B3LYP-D3(BJ) saddle energies with OrbMol vibrations in Eyring rates run on HF with trifluoroacetic acid, 120 °C, 10000 Pa (remark: the pressure is the additive's, beside 1,000 Pa of HF) finished: fractional contribution of the additive to the nitride etch rate = 1, base-10 logarithm of the selectivity for nitride = 8.67
B3LYP-D3(BJ) saddle energies with OrbMol vibrations in Eyring rates run on HF with O=C(O)C(Cl)(Cl)Cl at 235 °C and 20000 Pa (remark: the pressure is the additive's, beside 1,000 Pa of HF) finished: fractional contribution of the additive to the nitride etch rate = 0.98, decimal logarithm of the rate of nitride etching in nm per minute = -1.20, base-10 logarithm of the selectivity for nitride = 4.80
B3LYP-D3(BJ) saddle energies with OrbMol vibrations in Eyring rates run on HF with O=C(O)C(F)Cl at 260 °C and 10000 Pa (remark: the pressure is the additive's, beside 1,000 Pa of HF) finished: fractional contribution of the additive to the nitride etch rate = 0.93, decimal logarithm of the rate of nitride etching in nm per minute = -1.68, base-10 logarithm of the selectivity for nitride = 3.80
PySCF (B3LYP, small basis) run on HF with O=C(O)C(F)F, 270 °C, 15000 Pa (remark: the pressure is the additive's, beside 1,000 Pa of HF) finished: fractional contribution of the additive to the nitride etch rate = 0.65, E(TS) on oxide with the co-reactant = 0.08 eV, decimal logarithm of the rate of nitride etching in nm per minute = -1.52, base-10 logarithm of the selectivity for nitride = 2.12
B3LYP-D3(BJ) saddle energies with OrbMol vibrations in Eyring rates run on HF with O=C(O)C₁(F)CC₁ at 200 °C and 10000 Pa (remark: the pressure is the additive's, beside 1,000 Pa of HF) finished: fractional contribution of the additive to the nitride etch rate = 0.99, decimal logarithm of the rate of nitride etching in nm per minute = -1.19, base-10 logarithm of the selectivity for nitride = 5.40